- HfWN2 in P4/mmm: PBE heat of formation -0.76 eV per atom
- TiCl4 in C2/c: PET-OMat-S+D3(BJ) (machine-learned potential) heat of formation -1.84 eV per atom
- Cs3NbAl2Si3 in P-62m: PBE heat of formation 0.29 eV per atom
- PbS in Cmcm: PBE (remark: doubtful: it includes the strain energy of another functional's geometry) heat of formation -0.51 eV per atom [experimental value: PbS (Fm-3m): formation enthalpy = -100.4 kJ/mol (298 K)]